An In atom (bonded to 6 O at 2.08 to 2.37 Å) in amorphous InGaZnO4 (cooled at 270 K/ps) (defect-free, quenched sample 5) was studied in r²SCAN with semicore states (remark: such values missed their lab check, which had only other elements; a learned potential made the glass; the sign means little, as η is near 1), where its quadrupole coupling C_Q of ¹¹⁵In equals -143 MHz.